First-principles data

Sc2CF2 (R-3m) was studied in rev-vdW-DF2 (remark: doubtful), where its hole eff. mass (directional harmonic avg.) equals 1.070 m_0. Within r²SCAN, Na2ZnSiSe4 (I-42m) is found to have a formation energy of -0.88 eV/atom. MgNiGe2 (Cmcm) was studied in PBEsol, where its electronic density of states near the Fermi level (within about 0.2 eV) equals 0.332 states/eV per atom. CoRh3Cu4Al8 (Imm2) (-0.75% biaxial strain in the (001) plane) was studied in PBEsol, where its mean atomic volume equals 12.7 Å3/atom.